First-principles data

At the HSE06 level, high-temperature BaSiO3 shows a calculated least direct gap of 6.50 eV and a calculated band gap with spin-orbit coupling of 6.37 eV.

At the r2SCAN+rVV10 level, Sn23Ge8RuTe32 (Cm) shows a calculated band gap of 0.00 eV.

At the r2SCAN level, Rb8Li8Mg7RuO16 (Cm) shows a bulk modulus of 56 GPa.

At the r2SCANh level, Be16OTe8S7 (I-4) shows a volume of 17.4 Å³ per atom.

According to r2SCAN, a neutral S vacancy in Tl4GeS4 (Cc) has a change of the net moment by a vacancy of 0.00 μB.

At the r2SCAN+rVV10 level, Y2MoRu3 (R-3m) shows a surface energy of the lowest termination of the easiest face of 1.66 J/m².

According to r2SCAN, CaBe2N2 (P-3m1) has a formation energy of -1.18 eV per atom.

According to r2SCAN, YCo6P4 (P-6m2) has a net magnetic moment of 0.00 μB per atom.

According to the study of doping limits (r2SCAN+rVV10, against HSE06's band edges), ottemannite Sn2S3 has a n-type doping limit below the conduction-band bottom of -0.079 eV and a p-type doping limit above the valence-band top of -0.04 eV.

At the r2SCAN level, Sc2TeS2 (Fddd) shows a volume of 24.4 Å³ per atom.

According to r2SCANh, Zn32O16SeS15 (I-4) has a net magnetic moment of 0.00 μB per atom.

According to r2SCAN, Sn2O3 (P21/c) has a net magnetic moment of 0.00 μB per atom.

According to r2SCAN, Ni5Cu3 (R-3m) has a mean energy of a set of vacancies of 1.37 eV.

At the r2SCAN+rVV10 level, Rb2GeSe3 (C2/m) shows a density of 3.96 g/cm³, an energy above competing phases of -24 meV/atom and a cohesive energy of 3.33 eV/atom.

At the r2SCAN level, a neutral vacant nitrogen site in Nb4N5 (I4/m) (in the nitrogen-rich limit) shows a formation energy of 2.44 eV.

At the r2SCAN level, the (11-1) surface plane of AgV2O6 (P-1) shows a surface energy of 0.52 J/m².